Calculated properties

[PBEsol] monoclinic Pd3Ni7 intermetallic in C2/m, No. 12, (100) slab, thickness t = 6.4 Å: surface energy = 2.30 J/m2
[vdW-DF3-opt1] monoclinic HfNb2Mo8 intermetallic in C2/m, No. 12, (100) slab, thickness t = 7.8 Å (remark: doubtful: it includes the strain energy of another functional's geometry): surface energy = 3.32 J/m2
[MS-PBEl] orthorhombic Zn4BeSe3Te2 in Imm2, No. 44, (100) slab, thickness t = 4.0 Å (remark: doubtful: it includes the strain energy of another functional's geometry): surface energy = 0.19 J/m2
[SevenNet-l3i5 (machine-learned potential)] tetragonal VCr4Al intermetallic in P4/mmm, No. 123, (101) slab, thickness t = 5.5 Å: surface energy = 2.78 J/m2
[HSE06] tetragonal AlNiNO in P4/nmm, No. 129, (101) slab, thickness t = 6.3 Å (remark: doubtful: it includes the strain energy of another functional's geometry): surface energy = 0.82 J/m2
[r²SCAN+rVV10] monoclinic rubidium chromium iodide RbCrI3 in C2/m, No. 12, (100) slab, thickness t = 6.8 Å (remark: doubtful: it includes the strain energy of another functional's geometry): surface energy = 0.17 J/m2
[HSE06] orthorhombic LaPtAl intermetallic in Pnma, No. 62, (001) slab, thickness t = 11.7 Å (remark: doubtful: it includes the strain energy of another functional's geometry): surface energy = 1.33 J/m2
[r²SCAN+SOC] rhombohedral magnesium mercury zinc sulfide MgHgZn2S4 in R3m, No. 160, (11-20) slab, thickness t = 3.9 Å (remark: doubtful: it includes the strain energy of another functional's geometry): surface energy = 0.36 J/m2